Cd3TeSe2 [Fdd2]; r2SCAN+rVV10; calculated density: 5.69 g cm⁻³; E_hull (compound itself excluded from the hull): 8 meV per atom; atomization energy per atom: 2.63 eV/atom
V12Ge3Sb [Pmmm]; DFT-r2SCAN; calculated density: 7.22 g cm⁻³; E_hull (compound itself excluded from the hull): 10 meV per atom; atomization energy per atom: 4.74 eV/atom; N(E_F): 1.20 per eV per atom
CaCuSn intermetallic [F-43m]; DFT-r2SCAN; calculated density: 5.24 g cm⁻³; E_hull (compound itself excluded from the hull): 138 meV per atom; atomization energy per atom: 3.44 eV/atom; N(E_F): 0.79 per eV per atom
MoTeSe [Cm]; r2SCAN+rVV10; calculated density: 7.19 g cm⁻³; E_hull (compound itself excluded from the hull): 12 meV per atom; atomization energy per atom: 4.25 eV/atom